DFT results

Rb2Se4Te (No. 12) by r2SCAN+rVV10 -> lattice thermal conductivity along a at 300 K by the Boltzmann equation in r2SCAN 1.03 W/(m K), lattice thermal conductivity along b at 300 K by the Boltzmann equation in r2SCAN 0.86 W/(m K), lattice thermal conductivity along c at 300 K by the Boltzmann equation in r2SCAN 1.34 W/(m K), free path beyond which half of the heat is carried at 300 K by the Boltzmann equation in r2SCAN 9.1 nm, mean lattice thermal conductivity with one isotope of each element at 300 K by the Boltzmann equation in r2SCAN 0.99 W/(m K), share of the heat-carrying phonons' scattering that is by four-phonon collisions at 300 K by the Boltzmann equation in r2SCAN 11.0 %
NaYS2 (R-3m), (10-14) surface by r2SCAN+rVV10 -> ionization potential 5.42 eV
BaCu2GeS4 (P3121) by r2SCAN+rVV10 -> shear modulus 34 GPa, Young's modulus 88 GPa
Hf2Si2Zr (No. 65) by r2SCAN -> net magnetic moment 0.00 μB per atom
Ni3PdSi4 (No. 6) by r2SCAN -> resistivity at 300 K 12.3 μΩ cm
Fe8Al3 (R-3m) by r2SCAN -> formation energy -0.17 eV per atom
Cu6Fe2Pb3S12Zn (No. 82) by r2SCAN -> volume 20.7 Å³ per atom
NiP3W2 (No. 12) by r2SCAN, from the optical spectrum -> plasma energy of the free electrons 2.84 eV
Nb4Cu3 (P6/mmm) by r2SCAN -> net magnetic moment 0.00 μB per atom
Al4ScV2 (No. 139), (301) surface by r2SCAN -> work function 3.92 eV
Fe5Ni4 (No. 139) by r2SCAN+DMFT at 600 K with a fixed double counting, paramagnetic, with an assumed rate for phonons -> resistivity at 600 K by DMFT 84 μΩ cm
Au5Ba (No. 191) by r2SCAN, intrinsic part, bands filled at 300 K -> spin Hall conductivity in r2SCAN 206 ħ/e S/cm, spin Hall conductivity in r2SCAN with the spin along its own flow 12 ħ/e S/cm
Cu2HgO4 (No. 12) by r2SCAN -> calculated least direct gap 0.78 eV
Mn2O6Sc (No. 162) by r2SCAN -> bulk modulus 192 GPa
BNbTi (No. 63) by PBEsol with the coupling to phonons -> Sommerfeld coefficient γ 9.57 mJ/(mol K²)
MnNa2O4Si (No. 7) by r2SCAN -> volume 13.0 Å³ per atom
wurtsalt N2ZnZr (No. 156), temperature: 300 by Boltzmann equation in the hybrid HSE06 -> mean lattice thermal conductivity at 300 K by the Boltzmann equation in HSE06 9.25 W/(m K), lattice thermal conductivity in its worst direction at 300 K by the Boltzmann equation in HSE06 8.90 W/(m K), ratio of the best direction's lattice thermal conductivity to the worst's at 300 K by the Boltzmann equation in HSE06 1.06, mean width of the phonons, as a share of their frequency, at 300 K by the Boltzmann equation in HSE06 3.00 %, share of the lattice thermal conductivity that is tunnelling between modes at 300 K by the Boltzmann equation in HSE06 2.00 %
Ge2Te3 (R-3m) by vdW-DF-cx -> formation energy -0.04 eV per atom
tetragonal scheelite BiO4V (No. 88), (001) surface by r2SCAN+rVV10 -> surface energy 0.63 J/m²
O8Rb2W (No. 167) by r2SCANh -> net magnetic moment 0.00 μB per atom
Be2GeO7Sm2 (No. 113) by r2SCAN, static, by perturbation theory -> largest static d for like polarisations 0.43 pm/V, powder-averaged static d 0.31 pm/V
Mg2ZnSeS2 (Cmc21) by r2SCAN -> electronic permittivity by r2SCAN 4.44
Hf4N (No. 64) by r2SCAN -> ratio of the second-greatest to the greatest of the three principal plasma energies 0.86, share of sunlight that a flat surface absorbs 47 %, transmittance of daylight through a film 10 nm thick 23 %, plasmonic quality −ε1/ε2 at 633 nm 0.00, reflectance at 633 nm 53 %, contrast of the reflectance between polarisations at 633 nm 6 points
CaV3O5 (Cmcm) by r2SCAN+rVV10 -> bulk modulus 182 GPa
AlCuTe4Zn2 (No. 121) by r2SCAN+rVV10 -> calculated band gap 1.67 eV
N5TaY4 (No. 79) by phonons alone in r2SCAN, at 300 K -> mean free path of electrons at 300 K in r2SCAN 6.2 nm
In7Ni3 (No. 229), (111) surface, no spin by r2SCAN -> surface energy 0.90 J/m²
AgLi3Sr3 (No. 44) by r2SCAN -> volume 34.6 Å³ per atom
MgO3Zr (No. 161), temperature: 300 by Boltzmann equation in PBEsol -> mean lattice thermal conductivity at 300 K by the Boltzmann equation in PBEsol 9.70 W/(m K), lattice thermal conductivity in its worst direction at 300 K by the Boltzmann equation in PBEsol 9.42 W/(m K), ratio of the best direction's lattice thermal conductivity to the worst's at 300 K by the Boltzmann equation in PBEsol 1.09, mean width of the phonons, as a share of their frequency, at 300 K by the Boltzmann equation in PBEsol 1.66 %, share of the lattice thermal conductivity that is tunnelling between modes at 300 K by the Boltzmann equation in PBEsol 3.90 %
Nd2O5S2Ti2 (No. 139) by r2SCAN+rVV10 -> density 5.13 g/cm³, energy above competing phases -25 meV/atom
Ga4Sb2SeSn (No. 82) by HSE06 -> calculated least direct gap 0.50 eV
hexagonal BaO3Ti by at 0 K, the Pockels tensor -> largest clamped Pockels coefficient r 0.00 pm/V, largest clamped n³r over the permittivity along the field 0.00 pm/V, clamped n³r in the best direction 0.0 pm/V